DFT results

adsorbate-free InP(110), reaction AsH3(g) → AsH2* + H* (dissociative adsorption; AsH2 goes to the In atom and H to the P atom) at two top atoms that surface each other across a trough (bare In and bare P), simulation cell of area 1.47 nm² | transition-state theory on RPBE//r2SCAN+rVV10 (remark: r2SCAN+rVV10 missed its lab check on barriers) | log10 of the rate of crossing the barrier in s⁻¹ (from the gas at 1 Torr, per free site, 400 °C) 0.8 | log10 of the rate of crossing the barrier in s⁻¹ (from the gas at 1 Torr, per free site, 550 °C) 1.2 | log10 of the rate of crossing the barrier in s⁻¹ (from the gas at 1 Torr, per free site, 700 °C) 1.5
amorphous InGaZnO4 of low density (4.75 g/cm³), Ga atom (neighbours O at 1.84, 1.84, 1.84 and 1.88 Å; nearest metal In at 2.94 Å; 4.23 Å from the defect) at an O vacancy holding one H (charge 0; as H on metal; the missing O was bonded to 2 In and 1 Ga; nearest metals Ga at 1.8 Å, In at 2.2 Å, In at 2.4 Å, Ga at 3.3 Å and Zn at 3.3 Å) | HSE06 on r2SCAN geometries (remark: not checked against measurements; a learned potential made the glass; it may ionize in a larger cell; this method's Ga and In couplings were 30 to 70% too small in two measured radicals; the isotropic part lacks core polarization; this form is never the stable one in HSE06) | isotropic ⁶⁹Ga hyperfine coupling 234 MHz | principal ⁶⁹Ga hyperfine value (smallest in size) 227 MHz | principal ⁶⁹Ga hyperfine value (middle in size) 228 MHz | principal ⁶⁹Ga hyperfine value (largest in size) 247 MHz
HfO2 in the tetragonal P42/nmc structure with La replacing 6.25% of the cations, charge-balanced by vacancies on 1.56% of the O sites, lattice-matched to the polar phase's (111) plane under -3% biaxial strain, own minimum-energy orientation, cation disorder from a single Hf30La2O63 SQS | DFT-LDA (remark: not checked against measurements; the tetragonal cell is distorted, and is tetragonal only on average) | shortest edge of the pseudocubic cell 5.031 Å | middle edge of the pseudocubic cell 5.051 Å | longest edge of the pseudocubic cell 5.091 Å
SiH3(NiPr2) adsorbed on bare Si(100), with buckled dimers (p(2×2)), coverage 0.85 per nm², reacted: split into SiC6H16N (on Si) and H (on Si), 1 Si-H bond opened | r2SCAN+rVV10 (remark: this method missed its lab check; other products may be lower) | reactive adsorption energy from the gas (negative if exothermic) -2.63 eV
one Cl atom adsorbed on the bare (0001) surface of α-Al2O3 | r2SCAN+rVV10 (remark: not checked against measurements; may depend on the cell and k-mesh) | adsorption energy from the free atom (negative if bound) -1.853 eV
α-quartz silica (space group P3_221), complex formed by an O self-interstitial and a Ge atom occupying a Si lattice site, charge +1, spin 1/2, about C1 symmetry, nucleus: O with 1 O at 1.31 Å and 1 Si at 1.76 Å, part of the defect, 1.31 Å from the atom with the most spin | r2SCAN on HSE06 geometries | quadrupole coupling eQVzz/h of ¹⁷O -13.5 MHz | net spin on the atom (in its Voronoi cell) 0.435 electrons
wurtzite gallium nitride, complex formed by a vacancy on the N sublattice and a Sc atom occupying a Ga lattice site, M_tot = 0 μ_B at q = +3, M_tot = 1 μ_B at q = +2, metastable state at q = +3 | HISS (remark: the pair isn't bound at some charges; this method missed its lab check) | transition level above valence band (+3/+2) 0.54 eV | transition level below conduction band (+3/+2) 3.52 eV
the reaction Al(N(CH3)2)3* + TaI5* → Al(N(CH3)2)3I* + TaI4* on Al-terminated Al3Ta(110) | harmonic transition-state theory on optB88-vdW//rev-vdW-DF2 (remark: the same calculation in rev-vdW-DF2 missed its lab check on barriers) | log10 of the forward rate constant in s⁻¹ (200 °C, per site at unit coverages) 2.7 | log10 of the forward rate constant in s⁻¹ (300 °C, per site at unit coverages) 4.5 | log10 of the forward rate constant in s⁻¹ (400 °C, per site at unit coverages) 5.7 | log10 of the backward rate constant in s⁻¹ (300 °C, per site at unit coverages) -1.5